First-principles data

At the HSE06 hybrid DFT level, Mg2Zr2Zn (space group I4/mmm, no. 139) shows a ΔE_f of -0.08 eV per atom.